* YIn2Ga9N12 (space group P1): GGA-PBE (remark: doubtful) hole effective mass m_h* harmonically averaged over directions 0.511 m_e
* HfZrO4 (space group C2/m): rev-vdW-DF2 (remark: doubtful) hole effective mass m_h* harmonically averaged over directions 2.565 m_e
* Rb2CdCl4 (space group I4/mmm): PBE+D3(BJ) hole effective mass m_h* harmonically averaged over directions 0.773 m_e
* CdMgCl4 (space group C2/m), 2D form, 5 layers: PBEsol+D3(BJ) (remark: doubtful) hole effective mass m_h* harmonically averaged over directions 1.905 m_e
* Mo4S5SeTe2 (space group Cm): rev-vdW-DF2 hole effective mass m_h* harmonically averaged over directions 1.108 m_e
* In2SeS (space group R3m), 2D form, 2 layers: LDA (remark: doubtful) hole effective mass m_h* harmonically averaged over directions 2.243 m_e
* Sc2InGaO6 (space group R3): GGA-PBEsol (remark: doubtful) hole effective mass m_h* harmonically averaged over directions 1.962 m_e
* BaCu2O2 (space group I4_1/amd): r²SCAN hole effective mass m_h* harmonically averaged over directions 0.953 m_e
* HfS3 (space group P2_1/m): optB88-vdW hole effective mass m_h* harmonically averaged over directions 0.662 m_e
* MgZnSe2 (space group P3m1): PBEsol+D3(BJ) hole effective mass m_h* harmonically averaged over directions 0.329 m_e
* CdI2-type HfSe2, 2D form, 1 layer: rev-vdW-DF2 hole effective mass m_h* harmonically averaged over directions 0.177 m_e
* Ga2SeS (space group P6_3mc): PBE+D3(BJ) hole effective mass m_h* harmonically averaged over directions 0.322 m_e
* FeTeS (space group Pmn2_1): GGA-PBEsol (remark: doubtful: the gap is so narrow that the bands may be inverted) hole effective mass m_h* harmonically averaged over directions 0.617 m_e
* Sn3Se2S4 (space group P-1), 2D form, 2 layers: PBE+D3(BJ) (remark: doubtful) hole effective mass m_h* harmonically averaged over directions 0.458 m_e
* CrSiTe3 (space group R-3), 2D form, 2 layers: vdW-DF-cx hole effective mass m_h* harmonically averaged over directions 0.239 m_e, largest atomic spin magnetic moment 3.106 μB
* K4NiPdAs4 (space group C2/m): GGA-PBEsol (remark: doubtful: the gap is so narrow that the bands may be inverted) hole effective mass m_h* harmonically averaged over directions 1.229 m_e